Simulation summary

DFT-r2SCAN predicts that a neutral Ti vacancy defect (VTi) in Zr$_{3}$TiAs$_{4}$ (space group P3m1) (calculated in a cell of 32 atoms) has a mean outward shift of the defect site's first shell of neighbours of -0.036 Å and a largest shift of a host atom of 0.089 Å. DFT-r2SCAN predicts that neutral antisite Al on the Sc sublattice (AlSc) in YSc$_{2}$Al (space group P4/mmm) (calculated in a cell of 32 atoms) has a mean outward shift of the defect site's first shell of neighbours of -0.057 Å and a largest shift of a host atom of 0.134 Å. DFT-r2SCAN gives a neutral Rb-on-K antisite in Rb2KAu3Bi2 (space group R-3m) (32-atom cell) a mean outward shift of the defect site's first shell of neighbours of 0.012 Å and a largest shift of a host atom of 0.033 Å. DFT-r2SCAN predicts that a neutral Pd vacancy defect (VPd) (next to 3 Ag, 6 Pd and 5 Sc) in Sc$_{3}$Pd$_{4}$Ag (space group R-3m) (calculated in a cell of 32 atoms) has a mean outward shift of the defect site's first shell of neighbours of -0.029 Å and a largest shift of a host atom of 0.109 Å. DFT-r2SCAN predicts that a neutral Cu vacancy defect (VCu) in cubic spinel copper(II) chromite (calculated in a cell of 28 atoms) has a mean outward shift of the defect site's first shell of neighbours of 0.081 Å and a largest shift of a host atom of 0.082 Å. DFT-r2SCAN gives a neutral N vacancy defect (VN) in LiCaN (space group P4$_{2}$/mmc) (calculated in a cell of 24 atoms) a mean outward shift of the defect site's first shell of neighbours of 0.049 Å and a largest shift of a host atom of 0.170 Å. DFT-r2SCAN gives neutral antisite Pb on the Se sublattice (PbSe) (site 2 of 4) in Pb$_{6}$SnSe$_{7}$ (space group C2/m) (calculated in a cell of 42 atoms) a mean outward shift of the defect site's first shell of neighbours of 0.054 Å and a largest shift of a host atom of 0.125 Å. DFT-r2SCAN predicts that a neutral Sc vacancy defect (VSc) in Ba$_{3}$Sc$_{2}$TaO$_{9}$ (space group P-3m1) (calculated in a cell of 30 atoms) has a mean outward shift of the defect site's first shell of neighbours of 0.126 Å and a largest shift of a host atom of 0.211 Å. DFT-r2SCAN predicts that a neutral Ge vacancy defect (VGe) in Nb$_{2}$Mn$_{3}$Ge (space group R-3m) (calculated in a cell of 24 atoms) has a mean outward shift of the defect site's first shell of neighbours of -0.152 Å and a largest shift of a host atom of 0.188 Å. DFT-r2SCAN gives a neutral Au vacancy defect (VAu) in CaAu (space group Cmcm) (calculated in a cell of 24 atoms) a mean outward shift of the defect site's first shell of neighbours of 0.010 Å and a largest shift of a host atom of 0.081 Å. DFT-r2SCAN predicts that neutral antisite As on the Sb sublattice (AsSb) in GaAlAsSb (space group P3m1) (calculated in a cell of 36 atoms) has a mean outward shift of the defect site's first shell of neighbours of -0.141 Å and a largest shift of a host atom of 0.143 Å. DFT-r2SCAN gives neutral antisite Rh on the La sublattice (RhLa) in La$_{4}$Rh$_{3}$ (space group I-43d) (calculated in a cell of 28 atoms) a mean outward shift of the defect site's first shell of neighbours of -0.843 Å and a largest shift of a host atom of 0.905 Å. DFT-r2SCAN predicts that a neutral Ga vacancy defect (VGa) in SrGa$_{2}$Al$_{6}$ (space group P4/mmm) (calculated in a cell of 36 atoms) has a mean outward shift of the defect site's first shell of neighbours of -0.002 Å and a largest shift of a host atom of 0.095 Å. rVV10 predicts that a neutral Hf-on-Te antisite (site 3 of 3) in HfSeTe (space group Cm) (27-atom cell) has a mean outward shift of the defect site's first shell of neighbours of 0.124 Å and a largest shift of a host atom of 0.184 Å. DFT-r2SCAN predicts that a neutral O vacancy defect (Va$_\text{O}$) (site 5 of 5) in V$_{2}$O$_{5}$ (vanadium(V) oxide) (space group Cc) (calculated in a cell of 28 atoms) has a mean outward shift of the defect site's first shell of neighbours of 1.379 Å and a largest shift of a host atom of 1.380 Å. DFT-HSE06 gives a neutral Se vacancy (site 1 of 7) in Cd6Zn2SSe7 (space group P3m1) (48-atom cell) a mean outward shift of the defect site's first shell of neighbours of 0.045 Å and a largest shift of a host atom of 0.760 Å. DFT-r2SCAN predicts that neutral antisite Ir on the Co sublattice (IrCo) (site 1 of 3) in Mo$_{2}$Ir$_{3}$Co$_{3}$ (space group Pm) (calculated in a cell of 32 atoms) has a mean outward shift of the defect site's first shell of neighbours of 0.029 Å and a largest shift of a host atom of 0.046 Å. DFT-r2SCAN predicts that a neutral Cu vacancy defect (VCu) in YCuSi (space group P6$_{3}$/mmc) (calculated in a cell of 24 atoms) has a mean outward shift of the defect site's first shell of neighbours of 0.014 Å and a largest shift of a host atom of 0.043 Å. DFT-r2SCAN predicts that neutral antisite Al on the As sublattice (AlAs) (site 2 of 6) in GaAl$_{6}$As$_{6}$Sb (space group Cm) (calculated in a cell of 42 atoms) has a mean outward shift of the defect site's first shell of neighbours of 0.093 Å and a largest shift of a host atom of 0.154 Å. DFT-PBEsol gives neutral antisite Zn on the Hf sublattice (ZnHf) in HfZnGa$_{6}$ (space group P4/mmm) (calculated in a cell of 32 atoms) a mean outward shift of the defect site's first shell of neighbours of -0.019 Å and a largest shift of a host atom of 0.043 Å. DFT-r2SCAN gives a neutral Sc-on-Ba antisite (site 2 of 2) in Ba3ScBi2O9 (space group P-3m1) (30-atom cell) a mean outward shift of the defect site's first shell of neighbours of -0.062 Å and a largest shift of a host atom of 0.356 Å. DFT-r2SCAN predicts that a neutral Sc vacancy defect (VSc) (site 3 of 3) in YSc$_{3}$Al$_{4}$N$_{8}$ (space group Cm) (calculated in a cell of 64 atoms) has a mean outward shift of the defect site's first shell of neighbours of 0.110 Å and a largest shift of a host atom of 0.222 Å. r2SCAN+D3(BJ) predicts that a neutral S vacancy defect (VS) (site 4 of 10) in Ta$_{3}$NbMoS$_{10}$ (space group R3m) (calculated in a cell of 45 atoms) has a mean outward shift of the defect site's first shell of neighbours of 0.198 Å and a largest shift of a host atom of 0.577 Å. DFT-r2SCAN gives a neutral Al vacancy in PdCuAl2 (space group P4/mmm) (32-atom cell) a mean outward shift of the defect site's first shell of neighbours of -0.013 Å and a largest shift of a host atom of 0.046 Å. DFT-PBEsol predicts that a neutral Pb vacancy defect (VPb) (site 2 of 4) in Pb$_{4}$Cd$_{3}$S$_{5}$Te$_{2}$ (space group P1) (calculated in a cell of 28 atoms) has a mean outward shift of the defect site's first shell of neighbours of -0.001 Å and a largest shift of a host atom of 0.238 Å. DFT-r2SCAN predicts that neutral antisite C on the N sublattice (CN) (site 2 of 4) in Zr$_{3}$Nb$_{5}$C$_{4}$N$_{4}$ (space group P1) (calculated in a cell of 32 atoms) has a mean outward shift of the defect site's first shell of neighbours of -0.007 Å and a largest shift of a host atom of 0.035 Å. DFT-r2SCAN gives a neutral Nb vacancy defect (VNb) in Nb$_{2}$CrMn (space group P4/mmm) (calculated in a cell of 32 atoms) a mean outward shift of the defect site's first shell of neighbours of 0.031 Å and a largest shift of a host atom of 0.075 Å. DFT-r2SCAN predicts that a neutral Te vacancy defect (VTe) (site 1 of 6) in Mg$_{2}$Zn$_{5}$STe$_{6}$ (space group R3m) (calculated in a cell of 42 atoms) has a mean outward shift of the defect site's first shell of neighbours of -0.538 Å and a largest shift of a host atom of 0.833 Å. DFT-r2SCAN gives a neutral Cu vacancy defect (VCu) in CaRhCu$_{4}$ (space group F-43m) (calculated in a cell of 24 atoms) a mean outward shift of the defect site's first shell of neighbours of 0.046 Å and a largest shift of a host atom of 0.173 Å. DFT-r2SCAN gives a neutral Ag vacancy in Cs2AgAs (space group Cmcm) (32-atom cell) a mean outward shift of the defect site's first shell of neighbours of 0.013 Å and a largest shift of a host atom of 0.147 Å. DFT-r2SCAN predicts that neutral antisite Sn on the Ni sublattice (SnNi) (site 3 of 4) in La$_{3}$Ni$_{8}$Sn (space group Cm) (calculated in a cell of 36 atoms) has a mean outward shift of the defect site's first shell of neighbours of 0.099 Å and a largest shift of a host atom of 0.224 Å. DFT-HSE06 gives neutral antisite Ge on the Zn sublattice (GeZn) (4-fold site) in Zn$_{4}$SnGeO$_{8}$ (space group C2/m) (calculated in a cell of 28 atoms) a mean outward shift of the defect site's first shell of neighbours of 0.051 Å and a largest shift of a host atom of 0.122 Å.